Simulation summary

According to derived from our DFT code (r²SCAN) and from harmonic phonons (PBEsol), monoclinic LiNiO2 [C2/m] has a harmonic heat capacity per volume at 298 K by PBEsol of 3.90 MJ/(m³·K). At the derived from VASP (r²SCAN) and from harmonic phonons (PBEsol) level, hexagonal LiMoB4 [P6/mmm] shows a harmonic heat capacity per volume at 298 K by PBEsol of 2.95 MJ/(m³·K). According to derived from our DFT code (r²SCAN) and from harmonic phonons (PBEsol), double perovskite Sr2CuWO6 has a harmonic heat capacity per volume at 298 K by PBEsol of 2.71 MJ/(m³·K).